V-for-Si substitution in the near-interface region of SiO2 on polar-oriented 4H-SiC, 1.3 Å into the 4H-SiC from interface 2, the C face, (000-1), of 4H-SiC against SiO2, at a site bonded to 4 C by HISS (remark: one site in one model) → E(+1/0) − EV in terms of the 4H-SiC valence band edge 0.88 eV, E(0/-1) − EV in terms of the 4H-SiC valence band edge 2.22 eV